With GGA-PBEsol, we obtain for MnAl in Cmcm a volume of 13 Å³ per atom.